GGA-PBEsol run on La2Pd2PAsO2 (space group P4mm) finished: ΔHf = -1.96 eV atom⁻¹
GGA-PBEsol run on Ga2AlAsS3 (space group Cm) finished: ΔHf = -0.67 eV atom⁻¹